Calculated properties

r2SCAN+rVV10//rev-vdW-DF2 predicts that surface-bound Mo(PF3)6 on silicon-terminated tetragonal MoSi2(112) (remark: the same calculation in rev-vdW-DF2 missed its lab check) has a ΔE_ads (negative for stable adsorption) of -0.64 eV and a ΔE_f [Mo(s), HF(g), PH3(g), H2(g) reference] of -13.39 eV.
rev-vdW-DF2 predicts that Co(iPr-dad)2 adsorbed on Co/Si-terminated CoSi(100) (iPr-dad: 1,4-diisopropyl-1,4-diazabutadiene) (remark: this method missed its lab check; an adsorbed state has a lower form, perhaps behind a barrier) has a ΔE_ads (negative for stable adsorption) of -2.17 eV and a ΔE_f [Co(s), CH4(g), NH3(g), H2(g) reference] of 13.86 eV.